Computed values

- normal Si-Si bond near the interface between Si(001) and Si4O5N2, 1.0 Å into the Si from interface 1, total charge 0, reaction: among the atoms of Si-Si + HCl, a step that breaks Si-Si and Cl-H and forms Si-H, Si-Cl and Si-H: r2SCAN+rVV10 (remark: one path at one site in one model; not checked against measurements) reaction energy (final less initial state) 0.22 eV
- near-interface trivalent germanium (two Ge back bonds, one O back bond), GeO2 on Ge(001), 0.9 Å into the Ge from interface 1, total charge 0, reaction: Ge-H + H′2 → Ge-H′ + HH′: r²SCAN (remark: one path at one site in one model; an end point may not be fully relaxed; the path dips below its end; not checked against measurements) reaction energy (final less initial state) -0.19 eV
- near-interface trivalent silicon (two Si back bonds, one O back bond), Al2O3 on Si(001), 0.6 Å into the Si from interface 1, the upper (001) face of Si against Al2O3, total charge 0, reaction: Si-H → bare Si + H in a nearby bond: RPBE (remark: one path at one site in one model; the same calculation in HSE06 missed its lab check) reaction energy (final less initial state) 1.91 eV
- •Al≡N3 center near the Si3N4 interface with polar Al0.25Ga0.75N surfaces, 0.7 Å into the Al0.25Ga0.75N from interface 1, the metal face, (0001), of Al0.25Ga0.75N against Si3N4, total charge 0, reaction: Al-H + H′2 → Al-H′ + HH′: HSE06 (remark: one path at one site in one model; not checked against measurements) reaction energy (final less initial state) 0.00 eV
- an N dangling bond (backed by two Si) near the interface of Si3N4 on the polar faces of GaN, 4.8 Å into the amorphous Si3N4 from interface 2, the N face, (000-1), of GaN against Si3N4, total charge 0, reaction: N-H + H′2 → N-H′ + HH′: RPBE (remark: one path at one site in one model; not checked against measurements) reaction energy (final less initial state) 0.00 eV
- non-defect O atom near the interface of a-InGaZnO4 with an a-HfO2 overlayer, 2.0 Å into the amorphous InGaZnO4 from interface 2, total charge +1, reaction: O-H → H on another O, sought towards the channel's middle: r²SCAN (remark: one path at one site in one model; may include a change elsewhere in the stack; not checked against measurements) reaction energy (final less initial state) -0.44 eV
- O₂Si≡Si• centre near the SiO2/Si(110) interface, 1.4 Å into the amorphous SiO2 from interface 1, total charge 0, reaction: Si• + HF → Si-F + H: r2SCAN+rVV10 (remark: one path at one site in one model; the released atom ends up bonded, not free; not checked against measurements) reaction energy (final less initial state) -1.18 eV
- regular Zn–O bond near the interface between amorphous In3GaZn2O8 and amorphous HfO2 on top of it, 0.9 Å into the amorphous HfO2 from interface 1, total charge 0, reaction: among the atoms of Zn-O + HF, a step that breaks O-H and Hf-O and forms Zn-O, O-Hf and O-H: HISS (remark: one path at one site in one model; not checked against measurements) reaction energy (final less initial state) -0.63 eV